DFT results

HSE06 on r2SCAN+rVV10 geometries gives m-phase ZrO2 (P21/c) containing silicon at 3.12% and tin at 3.12% of all cations (cell and ions relaxed to zero stress, single Zr30SiSnO64 SQS cell) (remark: not checked against measurements) an E_HOMO − E_HOMO(polar Pca2_1 phase), anion-aligned of 0.06 eV and an E_CBM − E_CBM(polar Pca21 phase), aligned at the anions of -0.16 eV. HSE06 on r2SCAN+rVV10 geometries predicts that antipolar orthorhombic (Pbca) Hf0.5Zr0.5O2 with Pr on 6.25% of the cation sites and compensating vacancies on 1.56% of the O sites (stress-free, one quasi-random Hf15Zr15Pr2O63 cell) (remark: not checked against measurements; 4f levels left out) has an E_HOMO − E_HOMO(polar Pca2_1 phase), anion-aligned of -0.06 eV and an E_CBM − E_CBM(polar Pca21 phase), aligned at the anions of 0.08 eV. HSE06 on r2SCAN+rVV10 geometries gives monoclinic (P21/c) HfO2 with Al on 3.12% of the cation sites and H on 1.56% of the anion sites (stress-free, one quasi-random Hf31AlO63H cell) (remark: not checked against measurements) an E_HOMO − E_HOMO(polar Pca2_1 phase), anion-aligned of 0.09 eV and an E_CBM − E_CBM(polar Pca21 phase), aligned at the anions of -0.18 eV. HSE06 on r2SCAN+rVV10 geometries predicts that Sr:Hf0.5Zr0.5O2, tetragonal P42/nmc, 3.12% cation-site substitution with 1.56% compensating and 1.56% additional uncompensated O-site vacancies (cell and ions relaxed to zero stress, single Zr16Hf15SrO62 SQS cell) (remark: not checked against measurements; the tetragonal cell is distorted, and is tetragonal only on average) has an E_HOMO − E_HOMO(polar Pca2_1 phase), anion-aligned of 0.19 eV and an E_CBM − E_CBM(polar Pca21 phase), aligned at the anions of 0.09 eV.